Computed values

Task: estimate the r2SCAN result for Cu$_{2}$LiP$_{2}$Yb in P-3m1.
Answer: resistivity times mean free path along worst axis 19.7 ×10⁻¹⁶ Ω m²

Q: What does r2SCAN give for PdSiZr in P2$_{1}$/m?
A: The resistivity times mean free path along worst axis is 66.6 ×10⁻¹⁶ Ω m².

Task: estimate the r2SCAN+U result for FeLi$_{2}$O$_{8}$Rh$_{3}$ in R-3m.
Answer: resistivity times mean free path along worst axis 104 ×10⁻¹⁶ Ω m² and spin polarisation of current -100 %

Q: What does r2SCAN give for AlLa$_{2}$Ru$_{3}$ in P6$_{3}$/mmc?
A: The resistivity times mean free path along worst axis is 20.8 ×10⁻¹⁶ Ω m² and the spin polarisation of current is 10 %.

Q: What does r2SCAN give for Ca$_{2}$Ga$_{6}$Pt in P-3m1?
A: The resistivity times mean free path along worst axis is 16.2 ×10⁻¹⁶ Ω m².

Task: estimate the r2SCAN result for Sc4GeTeSe2 in P2/m.
Answer: resistivity times mean free path along worst axis 33.0 ×10⁻¹⁶ Ω m²

Q: What does r2SCAN+rVV10 give for BiSbSnZn in R3m?
A: The resistivity times mean free path along worst axis is 86.8 ×10⁻¹⁶ Ω m².

Task: estimate the r2SCAN result for Y2Ag3ZnAl4 in P-4m2.
Answer: resistivity times mean free path along worst axis 16.2 ×10⁻¹⁶ Ω m²

Task: estimate the r2SCAN+U result for BiCr$_{2}$O$_{8}$W in Cmmm.
Answer: resistivity times mean free path along worst axis 832 ×10⁻¹⁶ Ω m² and spin polarisation of current 20 %

Task: estimate the r2SCAN result for AgIr$_{2}$La$_{2}$ in Immm.
Answer: resistivity times mean free path along worst axis 22.3 ×10⁻¹⁶ Ω m²

Task: estimate the r2SCAN result for TiTa2Sn in Cmcm.
Answer: resistivity times mean free path along worst axis 31.0 ×10⁻¹⁶ Ω m²

Q: What does r2SCAN give for Au$_{8}$In$_{2}$Mg in C2/m?
A: The resistivity times mean free path along worst axis is 16.8 ×10⁻¹⁶ Ω m².

Q: What does r2SCAN give for La$_{4}$RhRu in C2/c?
A: The resistivity times mean free path along worst axis is 41.7 ×10⁻¹⁶ Ω m².

Q: What does r2SCAN give for NiRh$_{5}$Ta$_{2}$ in Pbam?
A: The resistivity times mean free path along worst axis is 13.5 ×10⁻¹⁶ Ω m² and the spin polarisation of current is -4 %.

Task: estimate the r2SCAN result for MoV$_{2}$Zn in P4/mmm.
Answer: resistivity times mean free path along worst axis 33.0 ×10⁻¹⁶ Ω m²

Q: What does r2SCAN give for PtSi$_{2}$U$_{2}$ in C2/m?
A: The resistivity times mean free path along worst axis is 42.2 ×10⁻¹⁶ Ω m².

Q: What does r2SCAN give for IrLaSn$_{3}$ in Pmn2$_{1}$?
A: The resistivity times mean free path along worst axis is 55.9 ×10⁻¹⁶ Ω m².

Task: estimate the r2SCAN result for GeMn$_{5}$ in Cmmm.
Answer: resistivity times mean free path along worst axis 17.8 ×10⁻¹⁶ Ω m² and spin polarisation of current -1 %

Task: estimate the r2SCAN result for CoNi$_{7}$Si$_{8}$ in P-1.
Answer: resistivity times mean free path along worst axis 20.2 ×10⁻¹⁶ Ω m²

Q: What does r2SCAN give for Zr4RhPt in I422?
A: The resistivity times mean free path along worst axis is 15.9 ×10⁻¹⁶ Ω m².

Q: What does r2SCAN give for FrKN4 in I41/amd?
A: The resistivity times mean free path along worst axis is 99.3 ×10⁻¹⁶ Ω m² and the spin polarisation of current is 8 %.

Task: estimate the r2SCAN result for Fe16SiC4 in C2/m.
Answer: resistivity times mean free path along worst axis 18.9 ×10⁻¹⁶ Ω m² and spin polarisation of current 53 %

Task: estimate the r2SCAN result for AuGdSn in P6$_{3}$mc.
Answer: resistivity times mean free path along worst axis 139 ×10⁻¹⁶ Ω m²

Q: What does r2SCAN give for CrPt$_{9}$Sn$_{2}$ in P4/mmm?
A: The resistivity times mean free path along worst axis is 21.8 ×10⁻¹⁶ Ω m² and the spin polarisation of current is 21 %.

Q: What does r2SCAN give for CaGe$_{2}$Rh$_{2}$Sr in P4mm?
A: The resistivity times mean free path along worst axis is 17.3 ×10⁻¹⁶ Ω m².

Q: What does r2SCAN give for Pd5Ag in Cmmm?
A: The resistivity times mean free path along worst axis is 9.34 ×10⁻¹⁶ Ω m² and the spin polarisation of current is 12 %.

Task: estimate the r2SCAN result for B$_{3}$CrV in Cmcm.
Answer: resistivity times mean free path along worst axis 27.6 ×10⁻¹⁶ Ω m²

Task: estimate the r2SCAN+rVV10 result for As$_{2}$Bi$_{2}$Sr in R-3m.
Answer: resistivity times mean free path along worst axis 146 ×10⁻¹⁶ Ω m²

Q: What does r2SCAN give for GaAl5 in Cmmm?
A: The resistivity times mean free path along worst axis is 6.45 ×10⁻¹⁶ Ω m².

Task: estimate the r2SCAN result for Ge$_{2}$IrRuY in I-4m2.
Answer: resistivity times mean free path along worst axis 21.4 ×10⁻¹⁶ Ω m²

Q: What does r2SCAN give for Ca$_{2}$Cu$_{3}$Ge$_{4}$Mn in P-4m2?
A: The resistivity times mean free path along worst axis is 29.6 ×10⁻¹⁶ Ω m² and the spin polarisation of current is 28 %.

Q: What does r2SCAN give for Ni$_{5}$Sc$_{6}$Zn in Cmmm?
A: The resistivity times mean free path along worst axis is 9.92 ×10⁻¹⁶ Ω m².